Computed values

formula & symmetry & functional & E$_f$ [eV per atom] \\
\hline
Sr$_4$Fe$_3$MoO$_{12}$ & No. 123 & r²SCAN+U & -2.45 \\
Ce2US3 & P-3m1, no. 164 & r²SCAN & -2.14 \\
Y$_2$Bi$_2$O$_7$ & No. 8 & r²SCAN & -2.32 \\
cryolite-type sodium hexafluoromanganate(III) & - & r²SCAN+U & -2.95 \\
nickel phosphorus triselenide & No. 12 & r²SCAN+rVV10 & -0.28 \\
Ba$_2$CaIn$_2$P$_4$ & No. 12 & r²SCAN+rVV10 & -1.01 \\
BaPt(SO$_4$)$_2$ & No. 12 & r²SCAN & -1.69 \\
zirconium phosphite & No. 164 & r²SCAN+rVV10 & -2.33 \\
Sr6Ta2O11 & P1 & r²SCAN & -3.22 \\
Bi$_3$InS$_6$ & No. 36 & r²SCAN+rVV10 & -0.48 \\
Ba$_3$Zn$_5$In$_2$O$_{11}$ & No. 216 & r²SCAN & -2.07 \\
SrSbSe$_2$F & No. 129 & r²SCAN+rVV10 & -1.92 \\